We ran linear response in PBEsol on cubic Hg3 Li1 (space group Pm-3m) and found that its electron-phonon coupling λ is 0.89.
We ran r2SCAN+rVV10 on orthorhombic K2 Mo1 Se4 (space group Pnma) and found that its formation energy is -0.9 eV per atom.